Simulation summary

Within r2SCAN+U, V2(SO4)3 in C2/c is found to have an elastic stiffness C44 of 67.4 GPa, an elastic stiffness C55 of 65.6 GPa, an elastic stiffness C66 of 37.4 GPa, an elastic stiffness C15 of 4.0 GPa, an elastic stiffness C25 of 3.3 GPa and an elastic stiffness C35 of -4.0 GPa.